crystal & space group & theory & formation energy [eV/atom] \\
\hline
trigonal WAs₂Te₂ & P3m1 & r²SCAN+rVV10 & -0.03 \\
orthorhombic SmScS₃ & Pnma & HSE06+D3 & -2.34 \\